With HSE06 on r2SCAN geometries, we obtain for an In atom (bonded to 5 O; 2.60 Å from the defect) at an O vacancy holding two H (charge +2; as one H on metal and a hydroxyl; the missing O was bonded to 3 In and 1 Zn; nearest metals Zn at 1.9 Å, In at 2.1 Å, In at 2.2 Å, In at 2.4 Å and In at 3.6 Å) in amorphous multicomponent oxide with In, Ga and Zn cations in a mole ratio of 4:1:1 (remark: such values missed their lab check, which had only other elements; a learned potential made the glass) a C_Q (e²qQ/h) of ¹¹⁵In of -215 MHz.

Calculations on an In atom (bonded to 5 O; 3.16 Å from the defect) at interstitial H (charge -1; as H on metal; nearest metals Zn at 1.8 Å, In at 1.9 Å, Zn at 3.0 Å, Zn at 3.1 Å and In at 3.2 Å) in amorphous In-Ga-Zn oxide (In:Ga:Zn = 4:2:3) with DFT-r2SCAN (remark: such values missed their lab check, which had only other elements; a learned potential made the glass; usually not the lowest form at this charge) yield a C_Q (e²qQ/h) of ¹¹⁵In of -225 MHz and a quadrupole asymmetry parameter η of 0.80.

Calculations on an In atom (bonded to 5 O; to 6 O without the defect; 2.78 Å from the defect) at an O vacancy (charge 0; the missing O was bonded to 3 In and 1 Zn; nearest metals In at 1.5 Å, In at 2.0 Å, Zn at 2.8 Å, In at 2.8 Å and In at 3.3 Å) in low-density amorphous InGaZnO<sub>4</sub> (5.24 g/cm³) with LAK on r2SCAN geometries (remark: such values missed their lab check, which had only other elements; a learned potential made the glass) yield a C_Q (e²qQ/h) of ¹¹⁵In of 277 MHz.

Calculations on an In atom (neighbours O at 2.06, 2.08, 2.09, 2.09 and 2.38 Å; nearest metal In at 3.11 Å; 2.36 Å from the defect) at an O vacancy (charge +2; the missing O was bonded to 4 In; nearest metals In at 2.1 Å, In at 2.4 Å, In at 2.6 Å, In at 2.6 Å and Zn at 3.4 Å) in amorphous multicomponent oxide with In, Ga and Zn cations in a mole ratio of 10:1:1 with HSE06 on r2SCAN geometries (remark: such values missed their lab check, which had only other elements; a learned potential made the glass) yield a C_Q (e²qQ/h) of ¹¹⁵In of 138 MHz and a quadrupole asymmetry parameter η of 0.51.

With DFT-r2SCAN, we obtain for an In atom (bonded to 5 O; to 6 O without the defect; 2.60 Å from the defect) at interstitial H (charge -1; as H on metal; nearest metals Zn at 1.7 Å, In at 1.9 Å, In at 2.6 Å, Zn at 2.7 Å and In at 3.0 Å) in amorphous In-Ga-Zn oxide (In:Ga:Zn = 2:1:1) (remark: such values missed their lab check, which had only other elements; a learned potential made the glass; usually not the lowest form at this charge) a C_Q (e²qQ/h) of ¹¹⁵In of -257 MHz and a quadrupole asymmetry parameter η of 0.73.

Calculations on an In atom (bonded to 6 O; 3.72 Å from the defect) at an O vacancy (charge 0; the missing O was bonded to 4 In; nearest metals In at 1.8 Å, In at 2.0 Å, In at 2.6 Å, In at 3.0 Å and In at 3.7 Å) in In<sub>2</sub>O<sub>3</sub> with an amorphous structure with DFT-r2SCAN (remark: such values missed their lab check, which had only other elements; a learned potential made the glass; it may ionize in a larger cell) yield a C_Q (e²qQ/h) of ¹¹⁵In of 161 MHz and a quadrupole asymmetry parameter η of 0.42.

Calculations on an In atom (bonded to 6 O; 3.99 Å from the defect) at an O vacancy (charge 0; the missing O was bonded to 3 In and 1 Zn; nearest metals In at 1.2 Å, Zn at 2.1 Å, In at 2.3 Å, In at 3.1 Å and In at 3.2 Å) in amorphous In-Zn oxide (In:Zn = 1:2) with HSE06 on r2SCAN geometries (remark: such values missed their lab check, which had only other elements; a learned potential made the glass; the structure isn't a minimum in HSE06) yield a C_Q (e²qQ/h) of ¹¹⁵In of -197 MHz.

Calculations on an In atom (with a share of the trapped electrons; neighbours O at 2.13, 2.16, 2.23 and 2.34 Å; nearest metal Ga at 2.55 Å; 1.88 Å from the defect) at an O vacancy (charge 0; the missing O was bonded to 1 In, 1 Ga and 2 Zn; nearest metals Ga at 1.7 Å, In at 1.9 Å, Zn at 2.4 Å, Zn at 2.9 Å and Zn at 2.9 Å) in amorphous In-Ga-Zn oxide (In:Ga:Zn = 3:1:2) with DFT-r2SCAN (remark: such values missed their lab check, which had only other elements; a learned potential made the glass; includes a lasting rearrangement of the glass; the sign means little, as η is near 1) yield a C_Q (e²qQ/h) of ¹¹⁵In of 357 MHz and a quadrupole asymmetry parameter η of 0.89.

With LAK on r2SCAN geometries, we obtain for an In atom (bonded to 6 O; 2.49 Å from the defect) at interstitial H (charge -1; as a hydroxyl; nearest metals Zn at 2.3 Å, Zn at 2.4 Å, Zn at 2.5 Å, In at 2.5 Å and Zn at 2.7 Å) in amorphous multicomponent oxide with In, Ga and Zn cations in a mole ratio of 2:1:3 (remark: such values missed their lab check, which had only other elements; a learned potential made the glass; it may ionize in a larger cell; metals trap two of the electrons, and in HSE06 such forms are almost never as stable as charge +1; includes a lasting rearrangement of the glass) a C_Q (e²qQ/h) of ¹¹⁵In of -152 MHz.

Calculations on an In atom (bonded to 6 O; 3.36 Å from the defect) at interstitial H (charge -1; as H on metal; nearest metals In at 1.8 Å, In at 2.1 Å, Zn at 2.3 Å, In at 3.2 Å and In at 3.3 Å) in amorphous multicomponent oxide with In, Ga and Zn cations in a mole ratio of 5:1:3 with HSE06 on r2SCAN geometries (remark: such values missed their lab check, which had only other elements; a learned potential made the glass; usually not the lowest form at this charge; includes a lasting rearrangement of the glass) yield a C_Q (e²qQ/h) of ¹¹⁵In of 293 MHz.